r2SCAN+rVV10 predicts that the reaction Si-Si + CH3OH → Si-OCH3 + H-Si of one molecule with one Si-Si bond in H₁₂Si₁₀₈ model of a-Si:H with 10% H (at one 2.47 Å bond picked for a low transition state, with the attacked Si bonded to 4 Si, and the leaving Si to 4 Si at angles of 102°, 104° and 135° to the bond, at the transition state) (remark: a learned potential made the glass; other bonds change too; the highest of 3 saddles) has an imaginary-mode wavenumber with the rest of the host held rigid of 1197 1/cm, a Si(attacked)–Si(leaving) distance of 2.49 Å, a distance from the molecule-derived O to the attacked Si site of 3.04 Å, a distance between the O of the molecule and the transferred H of 1.45 Å and a Si(leaving)–H(transferred) distance of 2.90 Å.